BaSrAg2Te2F2 (space group P4mm) was studied in r²SCAN shifted to the HSE06 gap, where its ordinary refractive index at 589 nm equals 2.70 and its refractive index n in the crystallographic c direction at λ = 589 nm equals 2.60. Within r²SCAN+rVV10 shifted to the HSE06 gap, Cs3AuS2 (space group No. 167) is found to have an ordinary refractive index at 589 nm of 1.93 and a refractive index n in the crystallographic c direction at λ = 589 nm of 2.22. Within r²SCAN shifted to the HSE06 gap, BaMgSi (space group Pnma) is found to have a refractive index na at 589 nm of 4.32, an index of refraction along b at a wavelength of 589 nm of 3.80 and a refractive index n in the crystallographic c direction at λ = 589 nm of 4.10. Within r²SCAN+rVV10 shifted to the HSE06 gap, K2HoYSe4 (space group No. 10) is found to have a refractive index n for 589 nm light polarised normal to (001) of 2.30, an index of refraction along b at a wavelength of 589 nm of 2.47 and a refractive index na at 589 nm of 2.47.